{"compound": "TaNbRu2", "space_group": "P4/mmm", "system": "(110) slab, 4.3 Å thin film", "method": "DFT (r2SCAN)", "surface formation energy [J m⁻²]": 2.47}